- amorphous InGaZnO4 generated with a cooling rate of 3 K/ps, O atom (bonded to 1 In and 3 Zn at 1.89 to 2.47 Å), defect-free, melt-quenched sample 3: r2SCAN with semicore states (remark: such values missed their lab check; a learned potential made the glass) oxygen-17 quadrupolar coupling C_Q 2.49 MHz